First-principles data

PET-MAD predicts that a (10-11)-oriented surface of rhombohedral TbNi₃CuIn (space group R3m, no. 160) has a CO dissociation TS energy from a machine-learning potential on structures it optimized of -1.27 eV, a ΔE_ads of undissociated CO (relaxed and computed with an ML potential) of -2.58 eV and an E_ads(dissociated CO, adjacent fragments, MLIP//MLIP) of -2.33 eV.